DFT results

Meep, on r²SCAN+rVV10 gives Zr3In [Pm-3m] (gap: HSE06) a reticle-induced offset in best focus between two pitches of 5.3 nm and a photomask dense-line image contrast of 97.1 %.